{"compound": "HgCd₂Se₃", "space_group": "P3m1, No. 156", "method": "Stillinger-Weber (force field)", "VRH shear modulus G [GPa]": 26.47, "Young's modulus E in the Hill approximation [GPa]": 68.05, "elastic modulus C11 [GPa]": 91.32, "elastic modulus C12 [GPa]": 35.08, "elastic modulus C13 [GPa]": 32.27, "elastic modulus C33 [GPa]": 94.19}
{"compound": "Hf₄ZnCa₂SnO₁₂", "space_group": "Immm, No. 71", "method": "SevenNet-l3i5 (machine-learned potential)", "VRH shear modulus G [GPa]": 81.75, "Young's modulus E in the Hill approximation [GPa]": 211.2, "frequency of the highest optical mode at Γ in the computed cell [cm^-1]": 760.8, "isotropic Poisson ratio (VRH)": 0.291, "longitudinal wave velocity of the polycrystalline aggregate [km s⁻¹]": 6.073, "shear sound speed (polycrystalline) [km s⁻¹]": 3.294}